Computed values

Ba2ZnTeO6 in R-3m
functional: r²SCAN+rVV10
formation energy: -2.29 eV per atom

AlBa2NbO6 in Pmc2_1, orthorhombic
functional: r2SCAN
theoretical band gap: 3.78 eV